First-principles data

## CaCuF4 in I4/mcm, double counting: following, bands: r2scan, kelvin: 600
r2SCAN+DMFT at 600 K, paramagnetic results
DMFT long-time local moment along one axis in the paramagnetic state, maximum over sites: 0.94 μB
largest DMFT instantaneous on-site magnetic moment (z component): 0.98 μB

## orthorhombic CoGeS3 in C2221, orthorhombic, double counting: following, bands: r2scan, kelvin: 600
r2SCAN+DMFT at 600 K, paramagnetic results
DMFT long-time local moment along one axis in the paramagnetic state, maximum over sites: 2.70 μB
largest DMFT instantaneous on-site magnetic moment (z component): 2.77 μB